Computed values

Formula, System, Functional, Remark, "Infrared intensity (per cell, summed over both in-plane directions) [km/mol]"
(101)-oriented alpha-cristobalite SiO₂ with 4.9 Q3 Si-OH surface sites per nm², "band of the bend of OH bonded to Si (mixed with the Si-O stretch of OH bonded to Si; motion of the slab's own bonds; the highest in wavenumber of 3 such; one mode per cell) at the reacting site after the step Ta-O-H* + HfCl4 → Ta-O-HfCl3* + HCl (earlier: TaCl5 binds at O-H and loses Cl as HCl, then H2O replaces the grafted group's Cl with OH, releasing HCl (four times)), cell area 1.6 nm²", PBEsol, "not checked against measurements; the product may have lower forms; rough, from few k-points", 190